| Crystal | Symmetry | Method | Result |
|---|---|---|---|
| ScAg3 | Pm-3n, cubic | r²SCAN | ΔE_f -0.19 eV per atom |
| CaBi2O4 | Cm, monoclinic | r2SCAN + SOC | hole-band spin splitting 16 meV; spin splitting of the conduction band 160 meV; spin-splitting strength α in the conduction band 0.49 eV Å |